Computed values

Q: What does GGA-PBEsol give for Li4Co4RuSi in P2/m?
A: The atomic volume is 11.4 Å³ per atom.

Q: What does r2SCAN meta-GGA give for YCu4In in Cmmm?
A: The formation energy is -0.24 eV per atom.

Task: estimate the r²SCAN+rVV10 result for DyAl2PBr6 in P3.
Answer: mass density 4.29 g/cm3 and decomposition energy (negative if stable) 70 meV per atom

Q: What does r2SCAN meta-GGA give for D019 Co3Pt?
A: The exothermicity of reaction with solid S is 0.92 eV per S atom and the first-stage gravimetric S uptake capacity is 21.6 %.

Q: What does r2SCAN meta-GGA give for Sc2HfN in P6_3/mmc?
A: The mass density is 6.77 g/cm3, the decomposition energy (negative if stable) is 54 meV per atom, the crystal binding energy relative to isolated atoms is 5.85 eV per atom and the density of states at the Fermi level is 0.60 per eV per atom.

Task: estimate the r²SCAN+rVV10 result for BiTa2S7 in P2_1/m.
Answer: atomic volume 22.2 Å³ per atom

Task: estimate the r²SCAN+rVV10 result for BiGeSe4 in P21212.
Answer: mass density 5.79 g/cm3, decomposition energy (negative if stable) 29 meV per atom and crystal binding energy relative to isolated atoms 3.21 eV per atom

Task: estimate the r²SCAN+U result for CrO in P4_2/mmc.
Answer: mass density 4.80 g/cm3

Task: estimate the r2SCAN meta-GGA result for the (100) surface of LiBO2 in P41212.
Answer: VBM depth below vacuum 6.16 eV

Task: estimate the r2SCAN meta-GGA result for BaLaTaO5 in P-1.
Answer: magnetization M 0.00 μ_B/atom

Task: estimate the r2SCAN meta-GGA result for Pt3HgCd2 in Cmmm.
Answer: bulk modulus B_0 160 GPa

Q: What does r²SCAN+rVV10 give for Cr2NbN2 in P-3 (no spin)?
A: The formation energy is -0.53 eV per atom.

Task: estimate the PBEsol+DMFT at 600 K with a fixed double counting result for KNa2Sc2TiSe6 in C2/m.
Answer: DMFT magnetic-ion character of the band-edge states (lesser of the two edge values, 0 if there is no gap or a broad band defines it) 0.00 %

Task: estimate the r²SCAN+rVV10 result for Bi2PtO6 in P312.
Answer: formation energy -1.00 eV per atom

Task: estimate the r2SCAN meta-GGA result for BaAg3P in Cmcm.
Answer: mass density 7.22 g/cm3, decomposition energy (negative if stable) 40 meV per atom, crystal binding energy relative to isolated atoms 3.30 eV per atom and density of states at the Fermi level 0.13 per eV per atom

Q: What does r²SCAN+U+rVV10 give for Fe14O21·3H2O in C2?
A: The mass density is 4.74 g/cm3.

Q: What does r2SCAN meta-GGA give for IrAl3 in P6_3/mmc?
A: The mass density is 7.42 g/cm3, the crystal binding energy relative to isolated atoms is 5.22 eV per atom and the density of states at the Fermi level is 0.222 per eV per atom.

Task: estimate the r2SCAN meta-GGA result for ZrV2H in C2.
Answer: atomic volume 13.3 Å³ per atom

Task: estimate the r²SCAN+rVV10 result for LiAlGe2As4 in I-4.
Answer: G 34 GPa and E 85 GPa

Task: estimate the r2SCAN meta-GGA result for SrMn3HfN5 in Cmc2_1.
Answer: calculated direct band gap 0.29 eV

Task: estimate the r²SCAN+DMFT at 600 K with a fixed double counting result for Fe4GeSi4 in P4mm (double counting: fixed, bands: r2scan, kelvin: 600).
Answer: DMFT magnetic-ion character of the band-edge states (lesser of the two edge values, 0 if there is no gap or a broad band defines it) 0.00 %

Experiment gives W0.6N (alloy, δ_H^IV, P63) a density of 10.63 g/cm³ (film, X-ray density from approximate composition).
Task: estimate the r2SCAN meta-GGA result for W3N5 in Pbca.
Answer: mass density 11.50 g/cm3, decomposition energy (negative if stable) 52 meV per atom, crystal binding energy relative to isolated atoms 6.46 eV per atom and density of states at the Fermi level 0.07 per eV per atom

Task: estimate the PBEsol+DMFT at 600 K result for BeAlVO4 in Pnma (double counting: following, bands: pbesol, kelvin: 600).
Answer: DMFT magnetic-ion character of the band-edge states (lesser of the two edge values, 0 if there is no gap or a broad band defines it) 89 %

Q: What does r2SCAN meta-GGA give for YNbF6 in Pm?
A: The mass density is 4.21 g/cm3, the decomposition energy (negative if stable) is 70 meV per atom and the crystal binding energy relative to isolated atoms is 5.71 eV per atom.

Q: What does r2SCAN meta-GGA give for CaAg4O3 in P-1?
A: The mass density is 6.55 g/cm3, the decomposition energy (negative if stable) is 33 meV per atom, the crystal binding energy relative to isolated atoms is 3.66 eV per atom and the density of states at the Fermi level is 0.05 per eV per atom.

Task: estimate the r2SCAN meta-GGA result for Dy2MoO5 in P4/m (remark: 4f levels left out).
Answer: calculated VBM–CBM gap 0.54 eV

Task: estimate the r2SCAN meta-GGA result for SrCaAgF5 in P2_1/c.
Answer: calculated direct band gap 3.37 eV

Q: What does r²SCAN+rVV10 give for Y2BiO5 in P21/c?
A: The mass density is 6.75 g/cm3, the decomposition energy (negative if stable) is 1 meV per atom and the crystal binding energy relative to isolated atoms is 6.12 eV per atom.

Task: estimate the HSEsol result for Ga3RhO6 in R3.
Answer: formation energy -1.76 eV per atom

Task: estimate the r²SCAN+U result for NiFeHTeO6 in P21.
Answer: largest atomic magnetic moment 3.98 Bohr magnetons, saturation magnetic polarisation J_s 0.00 T and FM stabilisation energy against the most favourable competing order -59 meV per magnetic atom

Q: What does r2SCAN meta-GGA give for Na3AgSn2(OH)2F10 in P1?
A: The mass density is 4.02 g/cm3, the decomposition energy (negative if stable) is 20 meV per atom and the crystal binding energy relative to isolated atoms is 3.97 eV per atom.

Task: estimate the r2SCAN meta-GGA result for LaNiO3 in R-3c.
Answer: formation energy -2.49 eV per atom